We ran HSE06 on orthorhombic Ca3PbH2 (Cmcm) and found that its calculated min. direct gap is 0.514 eV, its polycrystalline shear modulus in the Voigt-Reuss-Hill approximation is 26.35 GPa, its Young's modulus (Voigt–Reuss–Hill average) is 63.49 GPa, its Poisson's ratio νH in the Hill approximation is 0.204, its speed of sound (longitudinal, polycrystalline) is 4.179 km s⁻¹ and its transverse acoustic velocity vT in polycrystalline form is 2.547 km s⁻¹.
We ran HISS+SOC on monoclinic cyanobenzene (C7H5N) (Pc) and found that its calculated min. direct gap is 4.952 eV and its directionally averaged hole effective mass (harmonic mean) is 4.517 mₑ.
When orthorhombic MgHg2Pb2Te5 (Imm2) is calculated with r2SCANh, the calculated min. direct gap is 1.319 eV.
We ran PBEsol on trigonal ScHfTaO6 (P-31c) ((0001) biaxial strain, ε = -1.5%) and found that its calculated min. direct gap is 3.727 eV.
When rhombohedral ordered AlP0.5As0.5 (R3m) ((10-10) biaxial strain, ε = -2.4%) is calculated with GW (G₀W₀@r2SCAN), the calculated min. direct gap is 2.953 eV.
When monoclinic C6H8Cl2N2Ni (P2/c) (under an applied pressure of 3 GPa) is calculated with B3LYP, the calculated min. direct gap is 3.704 eV.
When orthorhombic Ca2BiInS5 (Cmc21) is calculated with HSE06, the calculated min. direct gap is 2.800 eV.
We ran HSE06 on Cu3AuS2 (R32) and found that its calculated min. direct gap is 2.022 eV.
When monoclinic C4Cl2F6Te (C2/c) is calculated with HSE06+D3(BJ), the calculated min. direct gap is 4.227 eV and the directionally averaged hole effective mass (harmonic mean) is 2.345 mₑ.
When cubic Sc4C3 (I-43d) ((110) biaxial strain, ε = -2.4%) is calculated with r²SCAN, the calculated min. direct gap is 0.450 eV.
We ran M06-2X on Hf4ZrTiN4O6 (Cm) and found that its calculated min. direct gap is 6.724 eV and its median photon energy hν for optical transitions is 11.92 eV.
We ran r2SCAN+rVV10 on monoclinic Cs2PdIClBr2 (Pm) and found that its calculated min. direct gap is 1.421 eV.
We ran HSE06+D3 on monoclinic TeAsI (P21/m) ((100) biaxial strain, ε = +1.2%) and found that its calculated min. direct gap is 1.324 eV, its directionally averaged hole effective mass (harmonic mean) is 0.913 mₑ, its energy difference ΔE with respect to the unstrained lattice is 1.346 meV atom⁻¹ and its average in-plane stress (σxx + σyy)/2 (tensile > 0) is 0.555 GPa.
When tetragonal NaCdAsO4 (I-4) (lattice fixed to that of NaZnAsO4) is calculated with HSEsol, the calculated min. direct gap is 4.565 eV and the directionally averaged hole effective mass (harmonic mean) is 2.187 mₑ.
When tetragonal magnesium boronitride (Mg3BN3) (P4/mmm) ((100) biaxial strain, ε = -0.75%) is calculated with GW (G₀W₀@r2SCAN), the calculated min. direct gap is 1.865 eV.
We ran HSE06 on tetragonal Pb2TiO4 (I4/mmm) and found that its calculated min. direct gap is 2.693 eV.